DFT results

Crystal, Space group, Theory, Result
AgCuScF6, C2/c, r2SCAN+U, 2p-projected electron count per F site in the occupied bands 5.6; occupied F 2p band center relative to the valence band maximum -4.36 eV
Zr6MnGe2, P-62m, r2SCAN, 4p-projected electron count per Ge site in the occupied bands 3.2; mean energy of the filled germanium 4p states measured from the Fermi level -2.56 eV
La3GaAl3, C2/m, r2SCAN, 4p-projected electron count per Ga site in the occupied bands 2.2; mean energy of the filled gallium 4p states measured from the Fermi level -2.52 eV; 3p-projected electron count per Al site in the occupied bands 2.1; mean energy of the filled aluminum 3p states measured from the Fermi level -1.80 eV
LaFe3Si2, P63/mmc, r2SCAN, 5d-projected electron count per La site in the occupied bands 2.3; mean energy of the filled lanthanum 5d states measured from the Fermi level -2.12 eV; 4f-projected electron count per La site in the occupied bands 0.2; mean energy of the filled lanthanum 4f states measured from the Fermi level -1.59 eV; 3d-projected electron count per Fe site in the occupied bands 6.8; mean energy of the filled iron 3d states measured from the Fermi level -2.52 eV
ScPd2Al, P4/mmm, r2SCAN, 3d-projected electron count per Sc site in the occupied bands 1.7; mean energy of the filled scandium 3d states measured from the Fermi level -2.58 eV; 4d-projected electron count per Pd site in the occupied bands 9.3; mean energy of the filled palladium 4d states measured from the Fermi level -3.86 eV; 3p-projected electron count per Al site in the occupied bands 2.3; mean energy of the filled aluminum 3p states measured from the Fermi level -3.84 eV
chalcopyrite AgAlTe2, -, r2SCAN+rVV10, 4d-projected electron count per Ag site in the occupied bands 9.9; occupied Ag 4d band center relative to the valence band maximum -3.70 eV; 3p-projected electron count per Al site in the occupied bands 1.8; 5s-projected electron count per Te site in the occupied bands 1.7; occupied Te 5s band center relative to the valence band maximum -11.30 eV; 5p-projected electron count per Te site in the occupied bands 4.5
BiPdSe, P3m1, r2SCAN, 4p-projected electron count per Se site in the occupied bands 4.5; mean energy of the filled selenium 4p states measured from the Fermi level -3.11 eV
Hf6NiSi2, P-62m, r2SCAN, 5d-projected electron count per Hf site in the occupied bands 3.1; mean energy of the filled hafnium 5d states measured from the Fermi level -1.83 eV; 3d-projected electron count per Ni site in the occupied bands 8.7; mean energy of the filled nickel 3d states measured from the Fermi level -2.76 eV; 3p-projected electron count per Si site in the occupied bands 3.0; mean energy of the filled silicon 3p states measured from the Fermi level -2.86 eV
CaNi6Al12, R-3m, r2SCAN, 3d-projected electron count per Ni site in the occupied bands 8.9; mean energy of the filled nickel 3d states measured from the Fermi level -2.68 eV; 3p-projected electron count per Al site in the occupied bands 2.3; mean energy of the filled aluminum 3p states measured from the Fermi level -3.99 eV
Zr3Pd3In2Al, Amm2, r2SCAN, 4d-projected electron count per Zr site in the occupied bands 2.9; mean energy of the filled zirconium 4d states measured from the Fermi level -2.35 eV; 4d-projected electron count per Pd site in the occupied bands 9.2; mean energy of the filled palladium 4d states measured from the Fermi level -4.04 eV; 5s-projected electron count per In site in the occupied bands 1.1; mean energy of the filled indium 5s states measured from the Fermi level -6.30 eV
C12H24MnN10O8, P-1, r2SCAN+rVV10, 2p-projected electron count per N site in the occupied bands 3.2; occupied N 2p band center relative to the valence band maximum -5.15 eV; 1s-projected electron count per H site in the occupied bands 0.5; occupied H 1s band center relative to the valence band maximum -8.00 eV
Y3Pd2, R-3, r2SCAN, 4d-projected electron count per Y site in the occupied bands 1.9; mean energy of the filled yttrium 4d states measured from the Fermi level -1.92 eV; 4d-projected electron count per Pd site in the occupied bands 9.3; mean energy of the filled palladium 4d states measured from the Fermi level -3.62 eV
Rb3AgNi2F9, C2/m, r2SCAN+U, 2p-projected electron count per F site in the occupied bands 5.7; occupied F 2p band center relative to the valence band maximum -2.88 eV
TiPt12Ga3, P4/mmm, r2SCAN, 4p-projected electron count per Ga site in the occupied bands 2.1; mean energy of the filled gallium 4p states measured from the Fermi level -4.99 eV
Ru2Rh3Pt, Cmcm, r2SCAN, 4d-projected electron count per Ru site in the occupied bands 7.1; mean energy of the filled ruthenium 4d states measured from the Fermi level -3.27 eV; 4d-projected electron count per Rh site in the occupied bands 8.1; mean energy of the filled rhodium 4d states measured from the Fermi level -3.19 eV; 5d-projected electron count per Pt site in the occupied bands 8.8; mean energy of the filled platinum 5d states measured from the Fermi level -4.05 eV
CsRbTiO3, C2/c, r2SCAN, 2p-projected electron count per O site in the occupied bands 5.1; occupied O 2p band center relative to the valence band maximum -1.52 eV
CoNi2Sn4, R-3m, r2SCAN, 5p-projected electron count per Sn site in the occupied bands 2.7; mean energy of the filled tin 5p states measured from the Fermi level -3.61 eV
Cs3Ag2PdCl9, P-3m1, r2SCAN+rVV10, 3p-projected electron count per Cl site in the occupied bands 5.5; mean energy of the filled chlorine 3p states measured from the Fermi level -2.52 eV
Ba4Co3NbO12, P1, r2SCAN+U, 2p-projected electron count per O site in the occupied bands 5.1; occupied O 2p band center relative to the valence band maximum -2.43 eV
AgHg3SbO6, R-3c, r2SCAN, 4d-projected electron count per Ag site in the occupied bands 9.9; occupied Ag 4d band center relative to the valence band maximum -1.75 eV; 5d-projected electron count per Hg site in the occupied bands 9.7; occupied Hg 5d band center relative to the valence band maximum -5.83 eV; 5s-projected electron count per Sb site in the occupied bands 0.7; occupied Sb 5s band center relative to the valence band maximum -8.33 eV
HfGa2Al, I-4m2, r2SCAN, 3p-projected electron count per Al site in the occupied bands 2.0; mean energy of the filled aluminum 3p states measured from the Fermi level -3.71 eV
Cs4U2V2O13, Pmmn, r2SCAN, 5p-projected electron count per Cs site in the occupied bands 5.9; occupied Cs 5p band center relative to the valence band maximum -6.68 eV; 6d-projected electron count per U site in the occupied bands 1.7; occupied U 6d band center relative to the valence band maximum -3.19 eV; 5f-projected electron count per U site in the occupied bands 2.5; occupied U 5f band center relative to the valence band maximum -1.74 eV
ScPt4, Imma, r2SCAN, 3d-projected electron count per Sc site in the occupied bands 1.8; mean energy of the filled scandium 3d states measured from the Fermi level -3.13 eV; 5d-projected electron count per Pt site in the occupied bands 9.0; mean energy of the filled platinum 5d states measured from the Fermi level -3.42 eV
CsFe2Cl6, C2, r2SCAN+U+rVV10, 5p-projected electron count per Cs site in the occupied bands 6.0; occupied Cs 5p band center relative to the valence band maximum -7.04 eV; 3d-projected electron count per Fe site in the occupied bands 6.0; occupied Fe 3d band center relative to the valence band maximum -4.88 eV; 3p-projected electron count per Cl site in the occupied bands 5.6; occupied Cl 3p band center relative to the valence band maximum -2.61 eV
Mg4RhAu3, P4/mmm, r2SCAN, 4d-projected electron count per Rh site in the occupied bands 8.9; mean energy of the filled rhodium 4d states measured from the Fermi level -1.97 eV; 5d-projected electron count per Au site in the occupied bands 9.8; mean energy of the filled gold 5d states measured from the Fermi level -5.05 eV
Ti6IrGa, Pm-3, r2SCAN, 4p-projected electron count per Ga site in the occupied bands 2.8; mean energy of the filled gallium 4p states measured from the Fermi level -2.63 eV
Zr(HPO3)2, P-3m1, r2SCAN+rVV10, 4d-projected electron count per Zr site in the occupied bands 1.7; occupied Zr 4d band center relative to the valence band maximum -3.95 eV; 1s-projected electron count per H site in the occupied bands 1.0; occupied H 1s band center relative to the valence band maximum -3.74 eV; 3p-projected electron count per P site in the occupied bands 1.4; occupied P 3p band center relative to the valence band maximum -5.25 eV
Y2Pd3Ga5, Cmc21, r2SCAN, 4d-projected electron count per Y site in the occupied bands 2.1; mean energy of the filled yttrium 4d states measured from the Fermi level -2.57 eV; 4d-projected electron count per Pd site in the occupied bands 9.2; mean energy of the filled palladium 4d states measured from the Fermi level -3.61 eV; 4s-projected electron count per Ga site in the occupied bands 1.1; mean energy of the filled gallium 4s states measured from the Fermi level -6.54 eV
Zn2ICl3, Pmm2, r2SCAN+rVV10, 3d-projected electron count per Zn site in the occupied bands 10; occupied Zn 3d band center relative to the valence band maximum -7.07 eV; 5p-projected electron count per I site in the occupied bands 5.5; occupied I 5p band center relative to the valence band maximum -2.37 eV; 3p-projected electron count per Cl site in the occupied bands 5.7; occupied Cl 3p band center relative to the valence band maximum -3.73 eV
Hf4Ta2Zn3C3, C2/c, r2SCAN, 2p-projected electron count per C site in the occupied bands 3.3; mean energy of the filled carbon 2p states measured from the Fermi level -4.07 eV
La2TiO5, Pnma, r2SCAN, 2p-projected electron count per O site in the occupied bands 4.8; occupied O 2p band center relative to the valence band maximum -1.74 eV
Sr2Pt2GaSn3, Cm, r2SCAN, 5s-projected electron count per Sn site in the occupied bands 1.5; mean energy of the filled tin 5s states measured from the Fermi level -7.43 eV; 5p-projected electron count per Sn site in the occupied bands 2.9; mean energy of the filled tin 5p states measured from the Fermi level -3.03 eV